Within HSE06-D3(BJ)//r²SCAN+rVV10, the reaction Ga(C2H5)2* + F* → Ga vacancy + GaF(C2H5)2(g) at a top Ga atom (originally bonded to 5 F) on GaF3(01-12) (5-fold-coordinated site) (lateral cell area of 2.01 nm²) (remark: not checked against measurements; a state may be metastable) is found to have an energy required for desorption of the etch product of 2.46 eV. Within RPBE//r²SCAN+rVV10, the reaction Zr(N2H4)* + 4 F* → Zr vacancy + ZrF4(N2H4)(g) at a top Zr atom (originally bonded to 6 F) on (100) crystal plane of beta-phase ZrF4, as a surface (lateral cell area of 1.54 nm²) (remark: not checked against measurements; a state may be metastable) is found to have an energy required for desorption of the etch product of 0.76 eV. Within RPBE//r²SCAN+rVV10, the reaction Co(hfac)* → Co(hfac)(g) at the added Co atom (originally bonded to 3 Co) on adatom on Co(0001) (lateral cell area of 1.31 nm²) (remark: not checked against measurements; a state may be metastable) is found to have an energy required for desorption of the etch product of 0.79 eV. Within rev-vdW-DF2//r²SCAN+rVV10, the reaction YCl3(THF)* + 3 H* (on O) → Y vacancy holding 3 H + YCl3(THF)(g) at a top Y atom (originally bonded to 5 O) on clean bixbyite Y2O3(111) (lateral cell area of 1.94 nm²) (remark: not checked against measurements; a state may be metastable) is found to have an energy required for desorption of the etch product of 5.96 eV. Within RPBE//r²SCAN+rVV10, the reaction Hf(OCH3)2* + 2 F* → Hf vacancy + HfF2(OCH3)2(g) at a top Hf atom (originally bonded to 6 F; already out on the surface, 6.3 Å from its lattice site) on fluorinated (-111)-oriented slab of monoclinic HfO2 with 18.3 × 10¹⁴ fluorine atoms per cm² (after surface restructuring, in a cell of 1.31 nm²) (remark: not checked against measurements; includes a rearrangement of the surface; the surface has many rebuilt forms, and lower ones may exist; the surface is metastable, as it has a lower form) is found to have an energy required for desorption of the etch product of -0.33 eV. Within RPBE//r²SCAN+rVV10, the reaction Al(DME)* + 3 F* → Al vacancy + AlF3(DME)(g) (DME = 1,2-dimethoxyethane) at a top Al atom (originally bonded to 5 F) on α-AlF3(01-12) at its fivefold-coordinated site (lateral cell area of 1.92 nm²) (remark: not checked against measurements) is found to have an energy required for desorption of the etch product of 2.83 eV. The reaction Mn(OH)* + Cl* → Mn vacancy + MnCl(OH)(g) at a top Mn atom (originally bonded to 5 Cl) on MnCl2 (10-14) (lateral cell area of 1.58 nm²) was studied in r²SCAN+rVV10 (remark: not checked against measurements), where its energy required for desorption of the etch product equals 3.35 eV. Within RPBE//r²SCAN+rVV10, the reaction AlCl3(py)* + 3 H* (on O) → Al vacancy holding 3 H + AlCl3(py)(g) (py = pyridine) at a top Al atom (originally bonded to 3 O) on amorphous Al2O3 with an unpassivated surface (lateral cell area of 1.11 nm²) (remark: not checked against measurements; a state may be metastable; one patch of a glass that a learned potential made) is found to have an energy required for desorption of the etch product of 1.01 eV. The reaction Zn(OCH3)2* → Zn(OCH3)2(g) at the added Zn atom (originally bonded to 5 F) on ZnF2(110) with one added ZnF2 unit (1.65 nm² cell) was studied in r²SCAN+rVV10 (remark: not checked against measurements), where its energy required for desorption of the etch product equals 3.09 eV. The reaction Hf(CH3)3* + F* → Hf vacancy + HfF(CH3)3(g) at a top Hf atom (originally bonded to 6 F) on HfF4(-111) (1.78 nm² cell) was studied in RPBE//r²SCAN+rVV10 (remark: not checked against measurements), where its energy required for desorption of the etch product equals 0.30 eV. Within r²SCAN+rVV10, the reaction Co(DME)* + 2 Cl* → CoCl2(DME)(g) (DME = 1,2-dimethoxyethane) at the added Co atom (originally bonded to 4 Cl) on CoCl2(10-14) with one added CoCl2 unit (1.49 nm² cell) (remark: not checked against measurements) is found to have an energy required for desorption of the etch product of 1.78 eV. Within RPBE//r²SCAN+rVV10, the reaction Sn(C2H5)4* → Sn vacancy + Sn(C2H5)4(g) at a top Sn atom (originally bonded to 5 O and 1 F) on fluorinated rutile SnO2(110) slab with 9.3 surface F per nm² (lateral cell area of 1.29 nm²) (remark: not checked against measurements; a state may be metastable; sensitive to the slab's thickness) is found to have an energy required for desorption of the etch product of -0.36 eV. Within r²SCAN+rVV10, the reaction Mg(C2H5)* + F* → Mg vacancy + MgF(C2H5)(g) at a top Mg atom (originally bonded to 5 F) on MgF2 (110) (lateral cell area of 1.58 nm²) (remark: not checked against measurements) is found to have an energy required for desorption of the etch product of 4.80 eV. Within RPBE//r²SCAN+rVV10, the reaction Hf(PMe3)* + 4 F* → Hf vacancy + HfF4(PMe3)(g) at a top Hf atom (originally bonded to 6 F) on amorphous HfOF2 (1.39 nm² cell) (remark: not checked against measurements; one site of one small amorphous model) is found to have an energy required for desorption of the etch product of 0.58 eV. Within r²SCAN+rVV10, the reaction Sc(Me2amd)2* + F* → Sc vacancy + ScF(Me2amd)2(g) (Me2amd = N,N'-dimethylacetamidinate) at a top Sc atom (originally bonded to 6 F) on ScF3(100) (6-fold coordinated site) (lateral cell area of 1.62 nm²) (remark: not checked against measurements; a state may be metastable; includes a rearrangement of the surface; the vacancy's form may be peculiar to r2SCAN+rVV10) is found to have an energy required for desorption of the etch product of 4.41 eV. Within RPBE//r²SCAN+rVV10, the reaction La(SCH3)3* → La vacancy + La(SCH3)3(g) at a top La atom (originally bonded to 9 F) on LaF3(0001) (1.33 nm² cell) (remark: not checked against measurements) is found to have an energy required for desorption of the etch product of 2.75 eV. Within ωB97M-V//r²SCAN+rVV10, the reaction Cu(acac)* → Cu vacancy + Cu(acac)(g) at a top Cu atom (originally bonded to 3 Cl) on CuCl (110) (lateral cell area of 1.60 nm²) (remark: not checked against measurements; the whole slab distorted, so it may not be the real surface) is found to have an energy required for desorption of the etch product of 2.26 eV.